DFT results

Formula & Symmetry & System & Functional & Remark & ΔE (vs. Amm2 phase) [meV/atom] \\
\hline
cubic BaTiO3 & Pm-3m & - & GGA-PBE & - & 14.22 \\
BaCaZr$_{2}$O$_{6}$ & #123 & - & PET-OMAD-S (machine-learned potential) & - & 21.51 \\
MgO$_{2}$Zn & R-3m, No. 166 & - & rigid-ion Morse (force field) & - & -1.48 \\
BaO$_{6}$SrZr$_{2}$ & P4/mmm, No. 123 & - & MACE-MPA-0+D3(BJ) (machine-learned potential) & - & 0.55 \\
KNbO$_{3}$ (potassium niobate) & P4mm, No. 99 & - & WC & doubtful: it includes the strain energy of another functional's geometry & 2.29 \\
SiSn & Pm-3m, No. 221 & - & GFN1-xTB (tight binding) & - & 223.1 \\
RbTaO3 & R3m & - & LDA & - & 0.01 \\
Sr2ZrTiO6 & P4mm & - & PBE+U & doubtful: it includes the strain energy of another functional's geometry & -0.08 \\
AlKO$_{6}$Zr$_{2}$ & Amm2, No. 38 & starting from the monoclinic Cm structure & GGA-PBEsol & - & 0.00 \\
AuGa$_{3}$ & Fm-3m, No. 225 & - & LDA & doubtful: it includes the strain energy of another functional's geometry & 36.91 \\
Pb$_{2}$ZrTiO$_{6}$ (PZT 50/50) & R3m, No. 160 & - & GGA-PBEsol & - & -1.43 \\
PtCu & P4/mmm & - & GGA-PBE & doubtful: it includes the strain energy of another functional's geometry & -167.9 \\
Pb2HfTiO6 & P4mm & - & rSCAN & doubtful: it includes the strain energy of another functional's geometry & -9.67 \\
NaLaZr2O6 & Cm & - & MACE-MPA-0+D3(BJ) (machine-learned potential) & - & -0.13 \\
O$_{6}$Sn$_{2}$TiZr & P4mm, No. 99 & - & MACE-MPA-0 (machine-learned potential) & - & -8.44 \\
O$_{6}$PbSrZr$_{2}$ & P4/mmm, No. 123 & - & MACE-MPA-0 (machine-learned potential) & - & 28.09 \\